r2SCAN meta-GGA gives ordered Ta₁.₅Nb₁.₅Sn (Pmm2, No. 25) a calculated band gap Eg of 0.00 eV.
HSE06 hybrid DFT gives Au1 N1 Ni1 Sr2 (P4/mmm, No. 123) a calculated band gap Eg of 0.00 eV.
r2SCAN meta-GGA gives Au4 In2 Pd1 (Cmmm, No. 65) a lightness in the CIE L*a*b* color space of 82, a redness (a*) of 1, a yellowness (b*) of 1 and a C* of 2.
r²SCAN shifted to the HSE06 gap gives La4 O4 S3 (Amm2, No. 38) a direct absorption onset at α = 1 μm⁻¹ of 3.64 eV, a calculated absorption onset energy minus bandgap of 0.25 eV, a direct absorption onset at α = 10 μm⁻¹ of 3.76 eV, a 589 nm absorption coefficient due to k-conserving transitions of 0.00 per μm and a theoretical maximum power conversion efficiency of a 0.5 μm thick solar cell from direct absorption of 0.8 %.
r2SCAN meta-GGA gives Ni3 Sc8 (C2/m, No. 12) (remark: metallic, and in good metals electrons carry most of the heat) a B/G of 2.45, a longitudinal sound velocity of 5.38 km s⁻¹, a transverse elastic wave velocity vt of 2.76 km s⁻¹, a vm of 3.09 km s⁻¹, a TD of 342 K and an amorphous limit of the lattice thermal conductivity of 0.84 W m⁻¹ K⁻¹.
r2SCAN meta-GGA gives SrUO4 (Pbcm) a minimum U–O interatomic distance of 1.90 angstrom and a minimum Sr–O interatomic distance of 2.50 angstrom.
r2SCAN meta-GGA predicts that Au8 Ge1 In2 (Immm, No. 71) has an unscreened Drude plasma frequency ħω_p of 5.27 eV, a smallest principal value of unscreened ħω_p of 4.58 eV, a quasi-static Q_LSPR (−ε1/ε2) at 633 nm of 0.93, a solar absorptance of an opaque sample of 26 %, a visible light transmittance of a 10 nm film of 25 % and a width of the hyperbolic frequency range of 0.00 eV.
r2SCAN meta-GGA predicts that B2 C1 Ni2 Tb1 (I4/mmm, No. 139) has a mean Bader charge on terbium atoms of 1.75 e, a mean Bader charge on nickel atoms of -0.13 e, a mean Bader charge on boron atoms of 0.48 e and a mean Bader charge on carbon atoms of -2.46 e.
r2SCAN meta-GGA predicts that In1 Sn1 Y1 (P3m1, No. 156) has an yttrium 4d density of states at the Fermi energy per eV per yttrium atom of 0.12, an indium 5s density of states at the Fermi energy per eV per indium atom of 0.016, an indium 5p density of states at the Fermi energy per eV per indium atom of 0.057, a tin 5s density of states at the Fermi energy per eV per tin atom of 0.014 and a tin 5p density of states at the Fermi energy per eV per tin atom of 0.036.
r²SCAN+rVV10 gives hydrogen silsesquioxane (H₂Si₂O₃) (R3̄, No. 148) an average volume of hydrogen atoms by Bader partitioning of 11.5 Å3, an average volume of silicon atoms by Bader partitioning of 3.4 Å3 and an average volume of oxygen atoms by Bader partitioning of 18.3 Å3.
r2SCAN meta-GGA predicts that Bi3MnS6 (P21/m) has an average volume of bismuth atoms by Bader partitioning of 23.8 Å3, an average volume of manganese atoms by Bader partitioning of 10.6 Å3 and an average volume of sulfur atoms by Bader partitioning of 27.4 Å3.
r²SCAN+U predicts that ordered Ba₀.₂Sr₀.₈FeO₃ (P4/mmm, No. 123) has a volume per atom of 11.6 A^3/atom.